Simulation summary

an N vacancy near the interface of SiO2 on Si3N4, 0.3 Å into the amorphous Si3N4 from interface 2, at a site bonded to 3 Si by r²SCAN (remark: one site in one model; shallow levels aren't counted) -> stable charge state q at EF = EV (amorphous Si3N4) 1 e, most stable charge state when EF lies at the CBM of a-Si3N4 -1 e